Crystal & System & Functional & Remark & Electron-impact ionisation rate coefficient for Maxwellian electrons at kT = 2 eV [m³/s] & Electron-impact ionisation rate coefficient for Maxwellian electrons at kT = 3 eV [m³/s] & Electron-impact ionisation rate coefficient for Maxwellian electrons at kT = 5 eV [m³/s] & Electron-impact ionisation rate coefficient for Maxwellian electrons at kT = 10 eV [m³/s] \\
\hline
gaseous Ir(MeCp)(CO)2 & name: dicarbonyl(methylcyclopentadienyl)iridium & binary-encounter-Bethe (BEB) theory on Hartree-Fock orbitals with an ωB97M-V threshold & not checked against measurements; Hartree-Fock's electronic state may differ from DFT's & 8.7e-16 & 5.4e-15 & 3.1e-14 & 1.5e-13 \\
gaseous ReO2(OMe) & name: methoxodioxorhenium & binary-encounter-Bethe (BEB) theory on Hartree-Fock orbitals with an ωB97M-V threshold & not checked against measurements; Hartree-Fock's electronic state may differ from DFT's & 1.8e-16 & 1.5e-15 & 1e-14 & 6.1e-14 \\
gaseous TaCl4(dmp) & name: tetrachloro(3-dimethylaminopropyl)tantalum & binary-encounter-Bethe (BEB) theory on Hartree-Fock orbitals with an ωB97M-V threshold & not checked against measurements; Hartree-Fock's electronic state may differ from DFT's & 4.7e-16 & 4.6e-15 & 3.4e-14 & 2e-13 \\
gaseous Al(SiCl3)Cl2 & name: dichloro(trichlorosilyl)aluminium & binary-encounter-Bethe (BEB) theory on Hartree-Fock orbitals with an ωB97M-V threshold & not checked against measurements & 2.7e-16 & 2.9e-15 & 2.3e-14 & 1.3e-13 \\
gaseous MoOBr & name: bromooxomolybdenum & binary-encounter-Bethe (BEB) theory on Hartree-Fock orbitals with an ωB97M-V threshold & not checked against measurements; Hartree-Fock's electronic state may differ from DFT's & 3.4e-16 & 2.5e-15 & 1.5e-14 & 7.2e-14 \\
gaseous CH3Br & name: bromomethane & binary-encounter-Bethe (BEB) theory on Hartree-Fock orbitals with an ωB97M-V threshold & not checked against measurements & 2.4e-16 & 1.9e-15 & 1.2e-14 & 5.6e-14 \\
gaseous SiCl2(AsH3) & name: (arsine)dichlorosilicon & binary-encounter-Bethe (BEB) theory on Hartree-Fock orbitals with an ωB97M-V threshold & not checked against measurements & 5.7e-16 & 4e-15 & 2.4e-14 & 1.1e-13 \\
gaseous WO2(NH2)2 & name: diamidodioxotungsten & binary-encounter-Bethe (BEB) theory on Hartree-Fock orbitals with an ωB97M-V threshold & not checked against measurements; Hartree-Fock's electronic state may differ from DFT's & 1.5e-16 & 1.4e-15 & 1.1e-14 & 6.5e-14 \\
gaseous ScI2(OH) & name: hydroxodiiodoscandium & binary-encounter-Bethe (BEB) theory on Hartree-Fock orbitals with an ωB97M-V threshold & not checked against measurements; Hartree-Fock's electronic state may differ from DFT's & 7.9e-16 & 5.7e-15 & 3.2e-14 & 1.4e-13 \\
gaseous AsH3 & name: arsine & binary-encounter-Bethe (BEB) theory on Hartree-Fock orbitals with an ωB97M-V threshold & not checked against measurements & 1.7e-16 & 1.4e-15 & 8.8e-15 & 4.3e-14 \\
gaseous GeMe3(NCO) & name: (isocyanato)trimethylgermane & binary-encounter-Bethe (BEB) theory on Hartree-Fock orbitals with an ωB97M-V threshold & not checked against measurements & 2.2e-16 & 2.1e-15 & 1.6e-14 & 9.4e-14 \\
gaseous SiCl2I & name: dichloroiodosilyl radical & binary-encounter-Bethe (BEB) theory on Hartree-Fock orbitals with an ωB97M-V threshold & not checked against measurements & 4.8e-16 & 3.6e-15 & 2.2e-14 & 1.1e-13 \\